DFT results

r2SCAN gives Rb2PtCl2F4 (space group I4/mmm) an in-plane (ab) electron effective mass of 2.6 mₑ and an electron effective mass along [001] of 0.35 mₑ. r2SCAN predicts that orthorhombic Sr2NiAuIn4 (space group Amm2, No. 38) has a bulk modulus B_0 of 50 GPa. HSE06 predicts that triclinic C5H5N5O2 (space group P-1, No. 2) has a calculated electronic band gap of 2.40 eV. r2SCAN+U gives monoclinic AgV(SO4)2 (space group C2/m, No. 12) a m_e* of 3.40 mₑ. HSE06 predicts that tetragonal RaHg2F8 (space group I422, No. 97) has a calculated electronic band gap of 2.34 eV. r2SCAN gives orthorhombic La2Pt3Si5 (space group Ibam, No. 72) an EFG V_zz (La) of -5.27 ×10²¹ V/m², an electric field gradient asymmetry η at the lanthanum nucleus of 0.45, a size of the La NMR quadrupolar coupling C_Q of 26.3 MHz and a highest ν_NQR(La) of 5.51 MHz. r2SCAN gives orthorhombic La3YS4 (space group Cmmm, No. 65) a La 5d contribution to N(E_F) in states per eV per La atom of 0.82, a La 4f contribution to N(E_F) in states per eV per La atom of 0.21, an Y 4d contribution to N(E_F) in states per eV per Y atom of 0.70 and a S 3p contribution to N(E_F) in states per eV per S atom of 0.065. r2SCAN+rVV10 predicts that monoclinic C5H6O6U (space group P2_1/c, No. 14) has an elastic stiffness constant C44 of 15.6 GPa, an elastic stiffness constant C55 of 30.0 GPa, an elastic stiffness constant C66 of 5.4 GPa, an elastic stiffness constant C15 of 20.8 GPa, an elastic stiffness constant C25 of 5.0 GPa and an elastic stiffness constant C35 of 22.5 GPa. r2SCAN predicts that monoclinic ZnPu2F8 (space group C2/m, No. 12) has a magnetization M of 0.00 μB/atom. r2SCAN gives hexagonal Nb4AuC2O (space group P-6m2, No. 187) an avg. Bader vol. (Nb) of 12.3 Å3, an avg. Bader vol. (Au) of 22.9 Å3, an avg. Bader vol. (C) of 11.0 Å3 and an avg. Bader vol. (O) of 11.8 Å3. HSE06 gives tetragonal Ra2NiCoS4 (space group P4mm, No. 99) a calculated electronic band gap of 1.36 eV. r2SCAN gives tetragonal CaLaGa2 (space group P4/mmm, No. 123) an average volume per atom of 25.6 Å3/atom. r2SCAN+U predicts that triclinic AgCuPu2O8 (space group P-1, No. 2) has a plutonium 5f occupation number per atom of 4.7, a normalized first moment of the occupied Pu 5f projected density of states about the VBM of -2.50 eV, an oxygen 2p occupation number per atom of 4.6 and a normalized first moment of the occupied O 2p projected density of states about the VBM of -3.47 eV. r2SCAN gives tetragonal La2Mo2N5 (space group P4/mmm, No. 123) a nitrogen 2p occupation number per atom of 4.0 and a centroid of the occupied N 2p PDOS (E_F = 0) of -3.97 eV. r2SCAN gives tetragonal PtCuAg (space group I4mm, No. 107) a colour parameter L* of 83, a color coordinate a* of -4, a CIE 1976 b* coordinate of 6 and a chroma C* of 7. r2SCAN predicts that tetragonal NiPd4Ag (space group P4/mmm, No. 123) has an unscreened Drude plasma frequency ħω_p of 6.03 eV, an unscreened plasma energy (minimum over polarisation directions) of 5.24 eV, a negative of the ratio of the real to the imaginary part of the permittivity at 633 nm of 0.71, a solar absorptance at zero transmittance of 29 %, a daylight transmission at 10 nm thickness of 25 % and a width of the photon-energy range with hyperbolic dispersion of 0.00 eV.